First-principles data

mTASK run on Zr4Au4AlGa3 (#215) finished: median photon energy hν for optical transitions = 3.168 eV
r²SCAN run on Y4BiTe3 (#69) finished: a-axis length = 8.758 Å, lattice parameter b = 8.791 Å, c = 12.41 Å, ρ_calc = 6.584 g/cm3, mean nearest-neighbour (NN) spacing = 3.102 Å
HSE06 run on BaGeAs2O8 (#12), biaxially strained by -0.8% in the (001) plane finished: calculated bandgap energy = 5.1 eV
PBEsol run on LiCa2AgCl6 (#146), biaxially strained by -1% in the (0001) plane (remark: doubtful) finished: harmonic average of the effective mass of holes over crystal directions = 3.602 mₑ
PET-OMat-S (machine-learned potential) run on CoPtRu2Si5 (#156) finished: G_VRH = 27.92 GPa, Hill Young's modulus EH = 79.37 GPa, single-crystal elastic constant C11 = 198.2 GPa, single-crystal elastic constant C12 = 170.6 GPa, single-crystal elastic constant C13 = 138.3 GPa, single-crystal elastic constant C33 = 224.6 GPa
MACE-MPA-0 (machine-learned potential) run on Au2InSn (#59), initially P21/m finished: energy relative to the Pmmn phase = 0.00 meV atom⁻¹
TM run on Fe2PtCu2Ni2 (C2/m) (remark: doubtful: it includes the strain energy of another functional's geometry) finished: E_form = 0.0 eV per atom
HSE06+D3 run on HgGaCl4 (#2), +2.4% strain along [100], no Poisson relaxation finished: calculated Eg^dir = 4.118 eV, strain energy per atom = 0.899 meV atom⁻¹, uniaxial stress (+ tensile, − compressive) = 0.332 GPa
HSE06 run on NiCu2Sn4 (C2/m) finished: DOS within ~0.2 eV of EF = 0.276 states/eV per atom, G_VRH = 42.05 GPa, Hill Young's modulus EH = 108.4 GPa, isotropic Poisson ratio (VRH) = 0.289, polycrystalline longitudinal sound velocity = 4.151 km/s, transverse wave speed cT in a polycrystalline solid = 2.261 km/s
PBEsol run on ordered Mg0.4Zn0.6S (#44), uniaxial [010] strain of -0.5% finished: average electron effective mass = 0.20 mₑ
PET-OMAD-S (machine-learned potential) run on Pb4SSeTe2 (#69) finished: volume = 30 A^3/atom
TASK run on VMnGaC (#187) finished: calculated bandgap energy = 0.0 eV
optB88-vdW run on SrIrGe3 (#107), uniaxial [110] strain of +0.75% finished: DOS within ~0.2 eV of EF = 0.335 states/eV per atom
HSE06 run on Pb2HfO4 (I4/mmm), at 12 GPa finished: a-axis length = 4.002 Å, c = 12.51 Å, ρ_calc = 10.89 g/cm3, mean nearest-neighbour (NN) spacing = 2.104 Å, average Hf-site bond length (6 nearest neighbors) = 2.025 Å
PBEsol run on Ba3As2Sb (#189) finished: volume = 37 A^3/atom
MACE-MPA-0 (machine-learned potential) run on Mn6ZnGeN2 (P4/mmm) (remark: without LO-TO splitting) finished: top zone-centre optical mode = 555 cm^-1
SevenNet-0 (machine-learned potential) run on Ti3Ni4Ge2Si2 (#71), biaxially strained by +2% in the (001) plane finished: volume = 14 A^3/atom
r²SCAN run on TaPd2Cu (#139) (remark: without LO-TO splitting) finished: top zone-centre optical mode = 222 cm^-1
PBEsol+DMFT run on Co5Al (#189), biaxially strained by -2% in the (0001) plane finished: max. long-lived d moment (PM state) = 0.553 μ_B, max. d-shell μ_inst = 1.522 μ_B, ratio of the quasiparticle effective mass to the band mass = 1.884
LAK run on V2Mn3Al (#123) (remark: doubtful: it includes the strain energy of another functional's geometry) finished: E_form = -0.3 eV per atom
r²SCAN run on WCo2Ni (#123) (remark: doubtful: the average over energy may be far from the value at the Fermi level itself, and can even change the other way) finished: DOS within ~0.2 eV of EF = 0.491 states/eV per atom
MACE-MPA-0 (machine-learned potential) run on Nb5Pb (#65), biaxially strained by +1% in the (010) plane finished: strain energy per atom = 2.834 meV atom⁻¹, mean in-plane normal stress in the tension-positive convention = 2.335 GPa
SCAN run on RaMnTeO6 (P312), at 4 GPa finished: average electron effective mass = 0.97 mₑ
EAM (force field) run on ordered TaW0.25Mo0.75 (#69) finished: compression modulus = 223 GPa